Calculated properties

## ordered Sc2Mo0.5W0.5N4 (F222, orthorhombic)
HSE06 hybrid DFT results
energy of mixing ΔE_mix (reference states: Sc2WN4 and Sc2MoN4, both in space group Fddd): 0.160 meV atom⁻¹